DFT results

| Crystal | Symmetry | Functional | Result |
|---|---|---|---|
| MgTiCl3 | Cmcm | PBE | net magnetization 0.59 Bohr magnetons per atom |
| ordered Cd₀.₅Zn₀.₅Se₀.₅Te₀.₅ | P3m1 | Stillinger-Weber (force field) | atomic volume 28.1 Å^3/atom |